Relaxed structures from a DFT study of In at the Σ17 (530)[001] symmetric tilt grain boundary in bcc Mo

They can include metastable forms and reference structures, such as a clean host or a free molecule. Learned potentials proposed many of the starting structures, and made any amorphous part.

A slab (1 In and 143 Mo atoms), relaxed in r2SCAN with the first 24 atoms held:
144
Lattice="9.4523 0 0 4.7262 9.186 0 0 0 38.2" pbc="T T F"
Mo 6.023 6.921 17.161
Mo 9.173 6.921 17.161
Mo 12.324 6.921 17.161
Mo 4.504 4.785 17.497
Mo 7.655 4.785 17.497
Mo 10.805 4.785 17.497
Mo 2.467 2.535 18.453
Mo 5.617 2.535 18.453
Mo 8.768 2.535 18.453
Mo 0.922 0.34 18.576
Mo 4.073 0.34 18.576
Mo 7.224 0.34 18.576
Mo 3.309 4.919 19.626
Mo 6.46 4.919 19.626
Mo 9.611 4.919 19.626
Mo 4.865 7.111 19.786
Mo 8.016 7.111 19.786
Mo 11.166 7.111 19.786
Mo 2.136 0.156 20.697
Mo 5.287 0.156 20.697
Mo 8.438 0.156 20.697
Mo 3.657 2.296 21.05
Mo 6.808 2.296 21.05
Mo 9.958 2.296 21.05
Mo 4.354 4.058 6.492
Mo 7.505 4.057 6.492
Mo 10.655 4.057 6.492
Mo 2.773 2.1 6.912
Mo 5.924 2.1 6.912
Mo 9.075 2.1 6.912
Mo 5.923 9.106 7.471
Mo 9.073 9.106 7.471
Mo 12.224 9.106 7.471
Mo 4.346 6.978 7.934
Mo 7.496 6.978 7.934
Mo 10.647 6.978 7.934
Mo 2.773 4.777 8.416
Mo 5.923 4.777 8.416
Mo 9.074 4.777 8.415
Mo 4.349 2.585 9.036
Mo 7.5 2.585 9.036
Mo 10.651 2.585 9.036
Mo 2.77 0.432 9.54
Mo 5.921 0.432 9.54
Mo 9.072 0.432 9.54
Mo 5.923 7.447 10.055
Mo 9.073 7.447 10.055
Mo 12.224 7.447 10.055
Mo 4.351 5.301 10.603
Mo 7.501 5.301 10.603
Mo 10.652 5.301 10.603
Mo 2.771 3.143 11.171
Mo 5.922 3.143 11.171
Mo 9.072 3.143 11.171
Mo 1.195 0.973 11.714
Mo 4.346 0.974 11.714
Mo 7.497 0.974 11.714
Mo 4.346 8.009 12.229
Mo 7.497 8.009 12.229
Mo 10.648 8.009 12.229
Mo 5.926 5.856 12.777
Mo 9.077 5.856 12.777
Mo 12.227 5.856 12.777
Mo 4.348 3.684 13.319
Mo 7.499 3.684 13.319
Mo 10.65 3.684 13.319
Mo 2.766 1.529 13.872
Mo 5.917 1.529 13.871
Mo 9.067 1.529 13.872
Mo 5.919 8.548 14.403
Mo 9.07 8.548 14.402
Mo 12.221 8.548 14.402
Mo 4.373 6.405 14.928
Mo 7.524 6.405 14.927
Mo 10.674 6.406 14.927
Mo 2.801 4.208 15.453
Mo 5.952 4.208 15.452
Mo 9.103 4.208 15.453
Mo 1.131 2.083 16.062
Mo 4.282 2.083 16.062
Mo 7.433 2.083 16.062
Mo 7.425 9.074 16.515
Mo 10.576 9.075 16.516
Mo 13.727 9.074 16.515
Mo 5.071 4.44 21.679
Mo 8.223 4.441 21.679
Mo 11.373 4.441 21.679
Mo 9.804 6.641 22.144
Mo 3.501 6.64 22.152
Mo 6.654 6.641 22.151
Mo 5.162 8.762 22.74
Mo 8.313 8.767 22.747
Mo 11.465 8.768 22.746
Mo 2.01 1.772 23.277
Mo 5.16 1.774 23.28
Mo 8.313 1.774 23.279
Mo 3.558 3.916 23.799
Mo 6.71 3.916 23.799
Mo 9.86 3.924 23.797
Mo 5.131 6.083 24.329
Mo 8.282 6.083 24.329
Mo 11.432 6.084 24.33
Mo 6.713 8.242 24.89
Mo 9.863 8.235 24.884
Mo 13.013 8.242 24.89
Mo 3.566 1.223 25.434
Mo 6.715 1.223 25.432
Mo 9.866 1.229 25.417
Mo 1.985 3.375 25.965
Mo 5.134 3.38 25.972
Mo 8.284 3.376 25.97
Mo 3.56 5.53 26.487
Mo 6.709 5.529 26.485
Mo 9.86 5.538 26.505
Mo 5.134 7.701 27.037
Mo 8.289 7.695 27.038
Mo 11.433 7.699 27.04
Mo 1.984 0.667 27.601
Mo 5.138 0.662 27.58
Mo 8.291 0.664 27.601
Mo 3.561 2.826 28.149
Mo 6.705 2.825 28.148
Mo 9.861 2.819 28.145
Mo 8.282 4.989 28.649
Mo 11.434 4.988 28.648
Mo 5.131 4.986 28.665
Mo 6.709 7.133 29.174
Mo 13.015 7.133 29.175
Mo 9.859 7.173 29.225
Mo 0.408 0.148 29.804
Mo 3.538 0.158 29.753
Mo 6.731 0.161 29.759
Mo 5.135 2.286 30.253
Mo 1.969 2.386 30.253
Mo 8.302 2.383 30.254
Mo 9.854 4.443 30.752
Mo 3.565 4.481 30.752
Mo 6.703 4.485 30.753
Mo 8.253 6.574 31.237
Mo 11.473 6.582 31.228
Mo 5.136 6.668 31.274
Mo 6.739 8.626 31.711
Mo 12.984 8.637 31.712
In 9.859 8.864 32.13

A slab (1 In and 144 Mo atoms), relaxed in r2SCAN with the first 24 atoms held:
145
Lattice="9.4523 0 0 4.7262 9.186 0 0 0 38.2" pbc="T T F"
Mo 6.023 6.921 17.161
Mo 9.173 6.921 17.161
Mo 12.324 6.921 17.161
Mo 4.504 4.785 17.497
Mo 7.655 4.785 17.497
Mo 10.805 4.785 17.497
Mo 2.467 2.535 18.453
Mo 5.617 2.535 18.453
Mo 8.768 2.535 18.453
Mo 0.922 0.34 18.576
Mo 4.073 0.34 18.576
Mo 7.224 0.34 18.576
Mo 3.309 4.919 19.626
Mo 6.46 4.919 19.626
Mo 9.611 4.919 19.626
Mo 4.865 7.111 19.786
Mo 8.016 7.111 19.786
Mo 11.166 7.111 19.786
Mo 2.136 0.156 20.697
Mo 5.287 0.156 20.697
Mo 8.438 0.156 20.697
Mo 3.657 2.296 21.05
Mo 6.808 2.296 21.05
Mo 9.958 2.296 21.05
Mo 4.353 4.057 6.492
Mo 7.504 4.056 6.492
Mo 10.655 4.056 6.492
Mo 2.773 2.099 6.912
Mo 5.924 2.099 6.912
Mo 9.075 2.099 6.912
Mo 5.922 9.105 7.471
Mo 9.073 9.105 7.471
Mo 12.224 9.106 7.471
Mo 4.345 6.977 7.934
Mo 7.496 6.977 7.934
Mo 10.647 6.977 7.934
Mo 2.772 4.776 8.416
Mo 5.923 4.776 8.416
Mo 9.074 4.776 8.415
Mo 4.348 2.584 9.036
Mo 7.499 2.584 9.036
Mo 10.65 2.584 9.036
Mo 2.77 0.431 9.54
Mo 5.92 0.431 9.54
Mo 9.071 0.431 9.54
Mo 5.922 7.446 10.055
Mo 9.073 7.446 10.055
Mo 12.223 7.446 10.055
Mo 4.35 5.3 10.603
Mo 7.501 5.3 10.603
Mo 10.652 5.3 10.603
Mo 2.771 3.143 11.171
Mo 5.921 3.143 11.171
Mo 9.072 3.143 11.171
Mo 1.195 0.973 11.714
Mo 4.346 0.973 11.714
Mo 7.496 0.973 11.714
Mo 4.346 8.008 12.229
Mo 7.497 8.008 12.229
Mo 10.647 8.008 12.229
Mo 5.925 5.856 12.777
Mo 9.076 5.856 12.777
Mo 12.227 5.856 12.777
Mo 4.348 3.684 13.319
Mo 7.499 3.684 13.319
Mo 10.65 3.684 13.319
Mo 2.765 1.528 13.872
Mo 5.916 1.528 13.871
Mo 9.067 1.528 13.872
Mo 5.919 8.548 14.402
Mo 9.069 8.547 14.402
Mo 12.22 8.547 14.402
Mo 4.372 6.405 14.927
Mo 7.523 6.405 14.927
Mo 10.674 6.405 14.927
Mo 2.802 4.208 15.453
Mo 5.952 4.208 15.453
Mo 9.103 4.208 15.453
Mo 1.131 2.083 16.062
Mo 4.282 2.083 16.062
Mo 7.432 2.083 16.062
Mo 7.426 9.074 16.515
Mo 10.577 9.074 16.515
Mo 13.727 9.074 16.515
Mo 5.074 4.442 21.68
Mo 8.224 4.441 21.681
Mo 11.375 4.441 21.681
Mo 3.503 6.64 22.147
Mo 6.654 6.639 22.146
Mo 9.805 6.639 22.148
Mo 5.165 8.766 22.746
Mo 8.315 8.764 22.745
Mo 11.467 8.764 22.746
Mo 2.011 1.773 23.277
Mo 5.162 1.774 23.276
Mo 8.313 1.773 23.277
Mo 3.559 3.919 23.8
Mo 6.712 3.918 23.8
Mo 9.862 3.916 23.801
Mo 5.134 6.083 24.329
Mo 8.284 6.082 24.332
Mo 11.434 6.082 24.332
Mo 6.716 8.237 24.885
Mo 9.866 8.237 24.883
Mo 13.017 8.237 24.886
Mo 3.565 1.222 25.423
Mo 6.718 1.222 25.424
Mo 9.868 1.223 25.429
Mo 1.986 3.378 25.975
Mo 5.139 3.384 25.972
Mo 8.29 3.38 25.974
Mo 3.56 5.531 26.494
Mo 6.713 5.53 26.493
Mo 9.864 5.525 26.493
Mo 5.137 7.699 27.04
Mo 8.287 7.696 27.036
Mo 11.439 7.694 27.035
Mo 1.995 0.671 27.597
Mo 5.142 0.664 27.587
Mo 8.288 0.671 27.596
Mo 3.569 2.816 28.135
Mo 6.708 2.815 28.137
Mo 9.864 2.815 28.151
Mo 5.136 4.999 28.676
Mo 8.285 4.984 28.673
Mo 11.44 4.984 28.674
Mo 6.721 7.145 29.177
Mo 9.868 7.125 29.169
Mo 13.011 7.144 29.177
Mo 0.415 0.137 29.787
Mo 3.573 0.139 29.784
Mo 6.705 0.135 29.782
Mo 5.137 2.344 30.236
Mo 2.056 2.33 30.263
Mo 8.221 2.331 30.267
Mo 3.561 4.496 30.738
Mo 6.716 4.493 30.742
Mo 9.86 4.449 30.797
Mo 8.31 6.632 31.286
Mo 11.422 6.634 31.291
Mo 5.142 6.679 31.293
Mo 9.867 8.585 31.728
Mo 6.722 8.678 31.731
Mo 13.013 8.671 31.73
In 9.864 1.824 32.519

A slab (1 In and 143 Mo atoms), relaxed in r2SCAN with the first 24 atoms held:
144
Lattice="9.4523 0 0 4.7262 9.186 0 0 0 38.2" pbc="T T F"
Mo 6.023 6.921 17.161
Mo 9.173 6.921 17.161
Mo 12.324 6.921 17.161
Mo 4.504 4.785 17.497
Mo 7.655 4.785 17.497
Mo 10.805 4.785 17.497
Mo 2.467 2.535 18.453
Mo 5.617 2.535 18.453
Mo 8.768 2.535 18.453
Mo 0.922 0.34 18.576
Mo 4.073 0.34 18.576
Mo 7.224 0.34 18.576
Mo 3.309 4.919 19.626
Mo 6.46 4.919 19.626
Mo 9.611 4.919 19.626
Mo 4.865 7.111 19.786
Mo 8.016 7.111 19.786
Mo 11.166 7.111 19.786
Mo 2.136 0.156 20.697
Mo 5.287 0.156 20.697
Mo 8.438 0.156 20.697
Mo 3.657 2.296 21.05
Mo 6.808 2.296 21.05
Mo 9.958 2.296 21.05
Mo 4.354 4.058 6.492
Mo 7.505 4.057 6.492
Mo 10.656 4.058 6.492
Mo 2.774 2.1 6.912
Mo 5.925 2.1 6.912
Mo 9.075 2.101 6.912
Mo 5.923 9.107 7.471
Mo 9.074 9.107 7.471
Mo 12.224 9.107 7.471
Mo 4.346 6.978 7.934
Mo 7.496 6.979 7.934
Mo 10.647 6.979 7.934
Mo 2.773 4.778 8.416
Mo 5.924 4.778 8.416
Mo 9.074 4.778 8.416
Mo 4.349 2.586 9.036
Mo 7.5 2.586 9.036
Mo 10.65 2.586 9.036
Mo 2.77 0.433 9.54
Mo 5.921 0.433 9.539
Mo 9.072 0.433 9.539
Mo 5.923 7.447 10.055
Mo 9.073 7.447 10.055
Mo 12.224 7.447 10.055
Mo 4.351 5.301 10.603
Mo 7.501 5.302 10.602
Mo 10.652 5.302 10.603
Mo 2.771 3.144 11.171
Mo 5.922 3.144 11.171
Mo 9.073 3.144 11.171
Mo 1.195 0.974 11.714
Mo 4.346 0.974 11.714
Mo 7.497 0.974 11.714
Mo 4.346 8.01 12.229
Mo 7.497 8.009 12.229
Mo 10.648 8.009 12.229
Mo 5.926 5.857 12.777
Mo 9.077 5.857 12.777
Mo 12.227 5.857 12.777
Mo 4.348 3.685 13.319
Mo 7.499 3.685 13.319
Mo 10.65 3.685 13.319
Mo 2.765 1.529 13.871
Mo 5.916 1.529 13.872
Mo 9.067 1.53 13.872
Mo 5.919 8.549 14.402
Mo 9.07 8.549 14.402
Mo 12.22 8.548 14.402
Mo 4.373 6.406 14.927
Mo 7.524 6.406 14.928
Mo 10.675 6.406 14.927
Mo 2.802 4.208 15.452
Mo 5.953 4.208 15.453
Mo 9.104 4.209 15.453
Mo 1.131 2.083 16.062
Mo 4.282 2.083 16.062
Mo 7.432 2.083 16.062
Mo 7.426 9.075 16.515
Mo 10.576 9.075 16.515
Mo 13.727 9.075 16.515
Mo 5.073 4.441 21.674
Mo 8.223 4.443 21.681
Mo 11.375 4.444 21.682
Mo 3.502 6.642 22.147
Mo 6.65 6.641 22.148
Mo 9.802 6.641 22.151
Mo 5.163 8.774 22.745
Mo 8.313 8.767 22.745
Mo 11.464 8.767 22.746
Mo 2.011 1.778 23.278
Mo 5.162 1.779 23.271
Mo 8.311 1.776 23.278
Mo 3.559 3.927 23.805
Mo 6.71 3.925 23.805
Mo 9.862 3.919 23.8
Mo 5.132 6.088 24.32
Mo 8.284 6.085 24.336
Mo 11.431 6.085 24.336
Mo 6.713 8.235 24.88
Mo 9.864 8.245 24.884
Mo 13.014 8.236 24.881
Mo 3.564 1.233 25.419
Mo 6.715 1.233 25.421
Mo 9.865 1.235 25.434
Mo 1.98 3.386 25.975
Mo 5.135 3.39 25.974
Mo 8.291 3.387 25.975
Mo 3.558 5.535 26.501
Mo 6.709 5.535 26.501
Mo 9.861 5.531 26.485
Mo 5.135 7.699 27.029
Mo 8.287 7.706 27.03
Mo 11.438 7.705 27.029
Mo 1.992 0.672 27.569
Mo 5.137 0.675 27.591
Mo 8.285 0.672 27.567
Mo 3.555 2.828 28.139
Mo 6.715 2.828 28.138
Mo 9.862 2.852 28.182
Mo 5.134 4.998 28.683
Mo 8.281 4.995 28.671
Mo 11.44 4.997 28.671
Mo 9.862 7.123 29.173
Mo 6.711 7.164 29.17
Mo 13.015 7.165 29.17
Mo 0.41 0.141 29.765
Mo 3.573 0.17 29.753
Mo 6.694 0.171 29.753
Mo 2.051 2.277 30.211
Mo 8.214 2.269 30.216
Mo 5.132 2.382 30.253
Mo 3.518 4.474 30.752
Mo 6.75 4.471 30.751
In 9.857 4.352 31.327
Mo 5.137 6.676 31.291
Mo 8.259 6.776 31.277
Mo 11.462 6.777 31.279
Mo 6.668 8.627 31.742
Mo 13.059 8.635 31.736
Mo 9.864 8.713 31.698

A slab (1 In and 143 Mo atoms), relaxed in r2SCAN with the first 24 atoms held:
144
Lattice="9.4523 0 0 4.7262 9.186 0 0 0 38.2" pbc="T T F"
Mo 6.023 6.921 17.161
Mo 9.173 6.921 17.161
Mo 12.324 6.921 17.161
Mo 4.504 4.785 17.497
Mo 7.655 4.785 17.497
Mo 10.805 4.785 17.497
Mo 2.467 2.535 18.453
Mo 5.617 2.535 18.453
Mo 8.768 2.535 18.453
Mo 0.922 0.34 18.576
Mo 4.073 0.34 18.576
Mo 7.224 0.34 18.576
Mo 3.309 4.919 19.626
Mo 6.46 4.919 19.626
Mo 9.611 4.919 19.626
Mo 4.865 7.111 19.786
Mo 8.016 7.111 19.786
Mo 11.166 7.111 19.786
Mo 2.136 0.156 20.697
Mo 5.287 0.156 20.697
Mo 8.438 0.156 20.697
Mo 3.657 2.296 21.05
Mo 6.808 2.296 21.05
Mo 9.958 2.296 21.05
Mo 4.354 4.057 6.492
Mo 7.504 4.058 6.493
Mo 10.655 4.058 6.493
Mo 2.773 2.1 6.912
Mo 5.924 2.1 6.912
Mo 9.075 2.1 6.912
Mo 5.922 9.107 7.471
Mo 9.073 9.107 7.471
Mo 12.224 9.107 7.471
Mo 4.345 6.978 7.935
Mo 7.496 6.978 7.934
Mo 10.647 6.978 7.934
Mo 2.772 4.778 8.416
Mo 5.923 4.778 8.416
Mo 9.074 4.778 8.416
Mo 4.348 2.585 9.037
Mo 7.499 2.585 9.036
Mo 10.65 2.585 9.037
Mo 2.77 0.432 9.54
Mo 5.92 0.432 9.54
Mo 9.071 0.432 9.54
Mo 5.922 7.447 10.055
Mo 9.073 7.447 10.055
Mo 12.223 7.447 10.055
Mo 4.35 5.301 10.603
Mo 7.501 5.301 10.603
Mo 10.652 5.301 10.603
Mo 2.771 3.144 11.171
Mo 5.921 3.144 11.171
Mo 9.072 3.144 11.171
Mo 1.195 0.974 11.715
Mo 4.346 0.974 11.714
Mo 7.496 0.974 11.714
Mo 4.346 8.009 12.229
Mo 7.497 8.009 12.23
Mo 10.647 8.009 12.229
Mo 5.925 5.856 12.777
Mo 9.076 5.856 12.777
Mo 12.227 5.856 12.777
Mo 4.348 3.685 13.319
Mo 7.499 3.685 13.319
Mo 10.65 3.685 13.319
Mo 2.765 1.529 13.872
Mo 5.916 1.529 13.872
Mo 9.067 1.529 13.872
Mo 5.918 8.549 14.403
Mo 9.069 8.548 14.402
Mo 12.22 8.548 14.403
Mo 4.373 6.406 14.927
Mo 7.523 6.406 14.927
Mo 10.674 6.406 14.927
Mo 2.802 4.208 15.453
Mo 5.952 4.208 15.452
Mo 9.103 4.208 15.453
Mo 1.131 2.083 16.062
Mo 4.281 2.083 16.062
Mo 7.432 2.083 16.062
Mo 7.426 9.075 16.515
Mo 10.577 9.074 16.516
Mo 13.727 9.074 16.516
Mo 5.074 4.445 21.684
Mo 8.225 4.445 21.681
Mo 11.375 4.443 21.684
Mo 3.505 6.637 22.141
Mo 6.656 6.64 22.152
Mo 9.808 6.64 22.151
Mo 5.165 8.764 22.746
Mo 8.316 8.765 22.747
Mo 11.469 8.763 22.746
Mo 2.013 1.773 23.275
Mo 5.163 1.774 23.274
Mo 8.314 1.78 23.274
Mo 3.562 3.918 23.803
Mo 6.714 3.918 23.803
Mo 9.864 3.917 23.802
Mo 5.137 6.084 24.337
Mo 8.287 6.084 24.333
Mo 11.437 6.083 24.338
Mo 6.722 8.238 24.893
Mo 9.865 8.239 24.893
Mo 13.018 8.235 24.866
Mo 3.568 1.224 25.423
Mo 6.72 1.219 25.421
Mo 9.867 1.218 25.422
Mo 1.987 3.38 25.972
Mo 5.141 3.381 25.973
Mo 8.289 3.395 25.982
Mo 3.564 5.529 26.495
Mo 6.718 5.535 26.503
Mo 9.861 5.534 26.501
Mo 5.141 7.686 27.034
Mo 8.291 7.696 27.038
Mo 11.441 7.688 27.035
Mo 8.295 0.671 27.545
Mo 2.003 0.681 27.591
Mo 5.14 0.682 27.593
Mo 3.565 2.814 28.149
Mo 6.73 2.821 28.134
Mo 9.857 2.822 28.133
Mo 5.141 4.971 28.682
Mo 8.29 5.018 28.709
Mo 11.439 4.971 28.68
Mo 13.016 7.122 29.178
Mo 6.698 7.169 29.19
Mo 9.889 7.168 29.191
Mo 0.389 0.159 29.71
Mo 6.745 0.165 29.715
Mo 3.568 0.098 29.808
Mo 2.021 2.315 30.298
Mo 5.114 2.316 30.299
Mo 8.295 2.345 30.289
Mo 6.697 4.404 30.71
Mo 9.888 4.398 30.71
Mo 3.566 4.481 30.749
Mo 5.163 6.673 31.298
Mo 11.425 6.675 31.295
Mo 13.022 8.542 31.728
Mo 6.486 8.964 31.666
Mo 10.093 8.968 31.665
In 8.294 6.649 31.759
